| formula | space group | system | method | result | experimental value |
|---|---|---|---|---|---|
| ferroelectric LiTaO3 | - | - | Meep, on r2SCAN with the gap of HSE06 | metalens zone efficiency at 365 nm 71.8 % | - |
| theta-Al2O3 | - | temperature: 300 | HSE | largest eigenvalue of the κl tensor at 300 K (HSE06 + BTE) 48.76 W/m·K; average lattice thermal conductivity without isotope scattering at 300 K from the Boltzmann transport equation using HSE06 36.97 W/m·K; HSE06-BTE ratio of four-phonon to total scattering for heat-conducting modes at T = 300 K 3.4 %; HSE06 BTE mean free path Λ50 at 50% thermal conductivity accumulation at 300 K 51.4 nm; HSE06 lattice thermal conductivity in the a direction at 300 K from the phonon BTE 27.51 W/m·K; lattice contribution to the thermal conductivity along b at 300 K (Boltzmann transport, HSE06 hybrid functional) 48.76 W/m·K | Al2O3 (corundum, R-3c): thermal conductivity 0.3 W/(cm K) (in the basal plane, 298 K) |
| Ba2IrO3 | Immm | - | r²SCAN | formation energy -2.12 eV atom⁻¹ | - |
| Cd2Ge3O8 | #212 | - | r²SCAN | B0 149 GPa | - |